Computed values

formula, space group, theory, formation energy relative to the convex hull [meV atom⁻¹], atomisation energy per atom [eV atom⁻¹], density ρ [g/cm^3]
monoclinic ZrCrAgS4, Cm, DFT-r2SCAN, 32, 4.57, 4.42